HSE06 hybrid DFT gives MgGa2O4 (space group P4122) a calculated band-gap energy of 4.76 eV. r2SCAN meta-GGA gives Ag3In2(10-10) surface (space group P-3m1, trigonal) an E_surf of 0.78 J/m². r2SCAN meta-GGA predicts that Mg2Si (space group Fm-3m) has a lattice contribution to the thermal conductivity at 300 K, maximized over direction (Boltzmann equation, r2SCAN functional) of 12.44 W m⁻¹ K⁻¹ and an increase in κL from natural abundance to isotopically pure at 300 K in r2SCAN of 8.72 %. r2SCAN+U predicts that MnZrO3 (space group R3c) has a thermal-conductivity-weighted median phonon mean free path Λ50 at 300 K (Boltzmann transport, r2SCAN with Hubbard U) of 47.8 nm and a Γ_4ph/Γ_total of heat-carrying phonons at 300 K (r2SCAN+U, BTE) of 7.0 %. r2SCAN0 predicts that yavapaiite-type BaGe(PO4)2 has a calculated band-gap energy of 8.03 eV. r2SCAN meta-GGA predicts that Ca2CuCoN2 (space group Pmmm, orthorhombic) (remark: without scattering by spins) has a lattice thermal conductivity along the a axis at 300 K from the Boltzmann transport equation with r2SCAN of 29.29 W m⁻¹ K⁻¹, a κL along b at 300 K (r2SCAN, phonon BTE) of 19.79 W m⁻¹ K⁻¹, a κph ∥ c (300 K, BTE, r2SCAN) of 6.22 W m⁻¹ K⁻¹, an average lattice thermal conductivity κL at 300 K without isotope scattering (Boltzmann transport equation, r2SCAN) of 18.85 W m⁻¹ K⁻¹ and a lattice contribution to the thermal conductivity at 300 K, maximized over direction (Boltzmann equation, r2SCAN functional) of 29.29 W m⁻¹ K⁻¹. r2SCAN+rVV10 gives Na2ZnSe2 (space group Ibam) a lattice contribution to the thermal conductivity at 300 K, maximized over direction (Boltzmann equation, r2SCAN functional) of 1.54 W m⁻¹ K⁻¹. r2SCAN+rVV10 predicts that InTi3Se6 (space group Cm, monoclinic) has a hyperbolic bandwidth of 0.13 eV, a C*ab of 9, a lightness L* of 61, an a* (redness/greenness) of 7, a CIE b* of 5 and a lowest plasma energy ħω_p over all polarisations of 0.64 eV. r2SCAN meta-GGA gives ordered Hg0.5Zn0.5Se0.5S0.5 (space group R3m, rhombohedral) a shear modulus of 21 GPa and an elastic modulus of 56 GPa. r2SCAN meta-GGA gives LiHf3N4 (space group I4/mmm, tetragonal) a root mean square Fermi velocity of 9.08 10⁵ m/s, an intraband plasma frequency for a-axis polarisation of 5.40 eV, a b-axis plasma energy ħω_p of 5.40 eV and a c-axis plasma frequency of 4.13 eV. r2SCAN+U, with HSE06's ε∞ predicts that Ba8Mn8O21 (space group Pm, monoclinic) has a maximum phonon frequency ω_max at Γ (with NAC) of 714 cm⁻¹ and a static birefringence of 0.664. phonons alone in r2SCAN, at 300 K gives LaYMg4 (space group F-43m, cubic) an electron mean free path λ at 300 K (r2SCAN, with any SOC correction) of 3.1 nm and an intrinsic (phonon-limited) resistivity ρ at 300 K of 67.37 μΩ·cm. derived from AMSET without the carriers' screening of phonons (r2SCAN's bands fitted to HSE06's, with spin-orbit coupling), and from the phonons' Boltzmann equation (r2SCAN+rVV10) predicts that LaBiSe3 (space group Cmcm, orthorhombic) has a p-type zT_max at 900 K with κ_lat extrapolated from 300 K of 0.53. HSE06, with r2SCAN's spin-orbit correction gives Ag2AlBS4 (space group I-4) a calculated bandgap of the photodiode absorber of 3.19 eV. r2SCAN+rVV10 predicts that LiIn3Sb2Te2 (space group P-4m2, tetragonal) has a ΔHf of -0.47 eV per atom. isotropic Eliashberg theory in r2SCAN predicts that SrCu5P2 (space group Immm, orthorhombic) has a superconducting critical temperature Tc (isotropic Migdal–Eliashberg, r2SCAN, with any spin–orbit coupling correction) of 0.0 K. r2SCAN meta-GGA gives TiAs (space group Fm-3m) a bulk modulus of 118 GPa. r2SCAN+U predicts that Na2USe3 (space group C2/m, monoclinic) has a bulk modulus of 34 GPa. r2SCAN+U predicts that Rb2MoO4 (space group Pnma, orthorhombic) has a calculated minimum direct band gap of 5.06 eV. r2SCAN meta-GGA predicts that rhombohedral PrZnPO(0001) surface has an E_surf of 0.53 J/m². r2SCAN meta-GGA predicts that LaSnO (space group R-3m, rhombohedral) (temperature: 300) has a κph ∥ c (300 K, BTE, r2SCAN) of 3.86 W m⁻¹ K⁻¹. r2SCAN meta-GGA predicts that the (131) surface of SrPtO3 (space group Cmcm) (remark: may be polar) has an E_surf of 1.48 J/m². r2SCAN+rVV10 gives Li2CaGeO4 (space group I-42m, tetragonal) a ΔHf of -2.50 eV per atom. r2SCAN meta-GGA gives the (11-1) surface of Ba2Mg3F10 (space group C2/m) an E_surf of 0.73 J/m².